TaNbNiAl₅ [Pmm2] was studied in SCAN, where its calculated energy band gap equals 0.00 eV.
Y₂TiAu₆ [P6/mmm] was studied in HISS, where its calculated energy band gap equals 0.00 eV.
CaLuSi₂ [Amm2] was studied in HSE06 hybrid DFT, where its calculated energy band gap equals 0.00 eV.
Within HSE06 hybrid DFT, La₂Pd₂Sn [P4/mbm] (in the unit cell of U₂Pd₂Sn) is found to have a calculated energy band gap of 0.00 eV.